Calculated properties

r2SCAN+U+V predicts that Mg$_2$TiCl$_6$ (#162) (element: Ti) has a mean Hubbard parameter U from r2SCAN linear-response calculations of 4.61 eV and a r2SCAN linear-response inter-site V averaged over the ligands of 0.37 eV.